Simulation summary

LiRuO3 [R-3c], Ca substituting for Li, 1 in 8 by r2SCAN (remark: doubtful: the cell's symmetry or starting geometry may have kept it from a lower structure) -> average bond length at the dopant site (3 nearest neighbors) 2.166 Å
alpha-As₂Te₃ [C2/m], substitutional vanadium on the Te site (site 3 of 3), 1 in 18 by r2SCAN+D3(BJ) -> average bond length at the dopant site (3 nearest neighbors) 2.658 Å, lattice volume change on a per-atom basis -2.855 %
orthorhombic Li₂O [Pnma], substitutional Re on the Li site (3-fold site), 12.5% Re by r2SCAN -> average bond length at the dopant site (3 nearest neighbors) 2.122 Å, lattice volume change on a per-atom basis 21.78 %
triclinic AuTeH [P1̄], substitutional I on the Te site, 1 in 12 by rVV10 -> average bond length at the dopant site (3 nearest neighbors) 2.821 Å, lattice volume change on a per-atom basis 0.827 %
2H-NbS₂ [P6₃/mmc], substitutional P on the S site, 25% P by r2SCAN+D3(BJ) -> average bond length at the dopant site (3 nearest neighbors) 2.352 Å, lattice volume change on a per-atom basis -1.352 %
tetragonal ordered Ta₀.₅Nb₀.₅Se₄ [P422], substitutional S on the Se site, 6.25% S by r2SCAN -> average bond length at the dopant site (3 nearest neighbors) 2.514 Å
triclinic MnSb₂S₄ [P1̄], substitutional P on the S site (site 4 of 4), 1 in 16 by r2SCAN+rVV10 (remark: not the ground state) -> average bond length at the dopant site (3 nearest neighbors) 2.569 Å, lattice volume change on a per-atom basis -1.468 %
TaMoS₂Se₂, substitutional P on the S site (next to 2 Mo and 1 Ta) in a sheet, 1 in 12 by r2SCAN (remark: doubtful: a label or description may not fit the structure that was computed) -> average bond length at the dopant site (3 nearest neighbors) 2.378 Å